Within r2SCAN, CaRuAl4Si2 (#123) is found to have a unscreened plasma energy of free electrons of 3.87 eV, a least unscreened plasma energy over polarisations of 3.81 eV, a lowest plasmon of 16.19 eV, a sunlight absorbed by an opaque piece of 47 %, a daylight through a 10 nm film of 25 % and a width of hyperbolic range of 0.00 eV.
Ca2Mn2Si2C (#139) was studied in r2SCAN+rVV10, where its unscreened plasma energy of free electrons equals 1.82 eV, its least unscreened plasma energy over polarisations equals 1.55 eV, its lowest plasmon equals 14.72 eV, its sunlight absorbed by an opaque piece equals 49 %, its daylight through a 10 nm film equals 31 % and its width of hyperbolic range equals 0.00 eV.
Within r2SCAN, ZnSbF6 (R-3) is found to have a unscreened plasma energy of free electrons of 2.10 eV, a least unscreened plasma energy over polarisations of 1.96 eV, a lowest plasmon of 1.43 eV, an interband onset of 3.86 eV, a width of clear window above plasmon of 2.43 eV and a sunlight absorbed by an opaque piece of 77 %.
Ca3Sn (#194) was studied in r2SCAN, where its unscreened plasma energy of free electrons equals 2.13 eV, its least unscreened plasma energy over polarisations equals 1.97 eV, its lowest plasmon equals 10.97 eV, its sunlight absorbed by an opaque piece equals 52 %, its daylight through a 10 nm film equals 21 % and its width of hyperbolic range equals 0.00 eV.
Within r2SCAN, Mg2Ni3Si2 (#51) is found to have a unscreened plasma energy of free electrons of 3.52 eV, a least unscreened plasma energy over polarisations of 2.62 eV, a lowest plasmon of 17.48 eV, a plasmonic quality −ε1/ε2 at 633 nm of 0.38, a sunlight absorbed by an opaque piece of 41 % and a daylight through a 10 nm film of 29 %.
Within r2SCAN, ScHfAl2 (P4/mmm) is found to have a unscreened plasma energy of free electrons of 4.60 eV, a least unscreened plasma energy over polarisations of 4.19 eV, a lowest plasmon of 15.78 eV, a sunlight absorbed by an opaque piece of 43 %, a daylight through a 10 nm film of 25 % and a width of hyperbolic range of 0.00 eV.
Zr4Bi2AsP (P-3m1) was studied in r2SCAN, where its unscreened plasma energy of free electrons equals 2.26 eV, its least unscreened plasma energy over polarisations equals 1.96 eV, its lowest plasmon equals 17.44 eV, its sunlight absorbed by an opaque piece equals 48 %, its daylight through a 10 nm film equals 26 % and its width of hyperbolic range equals 0.00 eV.
Sc2Rh5ZnB2 (#127) was studied in r2SCAN, where its unscreened plasma energy of free electrons equals 3.14 eV, its least unscreened plasma energy over polarisations equals 2.75 eV, its lowest plasmon equals 8.86 eV, its sunlight absorbed by an opaque piece equals 47 %, its daylight through a 10 nm film equals 24 % and its width of hyperbolic range equals 0.00 eV.
NiPd5 (#123) was studied in r2SCAN, where its unscreened plasma energy of free electrons equals 6.17 eV, its least unscreened plasma energy over polarisations equals 5.62 eV, its lowest plasmon equals 7.88 eV, its plasmonic quality −ε1/ε2 at 633 nm equals 0.89, its sunlight absorbed by an opaque piece equals 25 % and its daylight through a 10 nm film equals 23 %.
Y4MgAgAl2 (R-3m) was studied in r2SCAN, where its unscreened plasma energy of free electrons equals 2.62 eV, its lowest plasmon equals 12.47 eV, its plasmonic quality −ε1/ε2 at 633 nm equals 0.03, its sunlight absorbed by an opaque piece equals 46 %, its daylight through a 10 nm film equals 25 % and its width of hyperbolic range equals 0.00 eV.
Within r2SCAN, CaY2Cu2AgIn3 (#38) is found to have a unscreened plasma energy of free electrons of 3.87 eV, a least unscreened plasma energy over polarisations of 2.94 eV, a lowest plasmon of 12.01 eV, a plasmonic quality −ε1/ε2 at 633 nm of 0.00, a sunlight absorbed by an opaque piece of 41 % and a daylight through a 10 nm film of 26 %.
Within r2SCAN, Nb2Au2Al (#65) is found to have a unscreened plasma energy of free electrons of 4.32 eV, a least unscreened plasma energy over polarisations of 3.05 eV, a lowest plasmon of 13.31 eV, a sunlight absorbed by an opaque piece of 42 %, a daylight through a 10 nm film of 19 % and a width of hyperbolic range of 0.00 eV.